Computed values

crystal; space group; case; functional; largest spin moment on one atom [μB]; energy relative to the unstrained cell [meV/atom]; mean in-plane stress, positive in tension [GPa]
NaRuF6; No. 148; +1% (0001) biaxial strain; BLYP; 1.990; 0.337; 0.480